{"compound": "MnBaAs2O8", "space_group": "#12", "system": "(100) slab, film thickness 8.1 Å", "method": "DFT-HSE06", "remark": "not the ground state", "EA [eV]": 5.34}
{"compound": "BiSbSTe2", "space_group": "Cm", "system": "sheet, 1 layer", "method": "HSE06@PBE", "remark": "doubtful", "EA [eV]": 3.86}
{"compound": "La2S3", "space_group": "#12", "system": "(010) slab, film thickness 12.6 Å", "method": "DFT-PBEsol", "EA [eV]": 2.77}
{"compound": "ZnCd2Se3", "space_group": "#44", "system": "(010) slab, film thickness 18.9 Å", "method": "DFT-r2SCAN", "EA [eV]": 4.36}
{"compound": "GaInNa2Se4", "space_group": "#82", "system": "(100) slab, film thickness 16.8 Å", "method": "BEEF-vdW", "EA [eV]": 4.31}
{"compound": "Tl5ScS4", "space_group": "#12", "system": "2D sheet, 1-layer slab", "method": "rVV10", "EA [eV]": 4.00}
{"compound": "NaYSSe", "space_group": "R3m", "system": "(11-20) surface, 4.0 Å film", "method": "DFT-PBEsol", "EA [eV]": 2.69}
{"compound": "CuGeAsS", "space_group": "#160", "system": "(11-20) slab, film thickness 7.6 Å", "method": "DFT-PBEsol", "EA [eV]": 4.74}
{"compound": "SrHOCl", "space_group": "#186", "system": "(11-20) slab, film thickness 4.1 Å", "method": "r2SCAN+D4", "EA [eV]": 1.52}
{"compound": "GaScN2", "space_group": "#166", "system": "(10-10) slab, film thickness 3.6 Å", "method": "DFT-r2SCAN", "EA [eV]": 3.30}
{"compound": "Li2BaAs2", "space_group": "I4/mmm", "system": "(100) surface, 11.2 Å film", "method": "DFT-PBEsol", "EA [eV]": 2.46}
{"compound": "AlInTe3", "space_group": "#14", "system": "(100) slab, film thickness 12.4 Å", "method": "HSE03", "EA [eV]": 4.36}
{"compound": "AuKCl2", "space_group": "#12", "system": "(100) slab, film thickness 8.1 Å", "method": "DFT-r2SCAN", "EA [eV]": 2.55}
{"compound": "PtRb2As2", "space_group": "#63", "system": "(100) slab, film thickness 13.2 Å", "method": "DFT-r2SCAN", "EA [eV]": 1.78}
{"compound": "GaAgSTe", "space_group": "#9", "system": "(010) slab, film thickness 12.7 Å", "method": "HISS", "EA [eV]": 3.72}
{"compound": "In4S2Se3Te", "system": "Te(S)^0 (site 1 of 2) in a sheet, calculated in a cell of 20 atoms", "method": "DFT-HSE06", "remark": "doubtful", "EA [eV]": 5.19}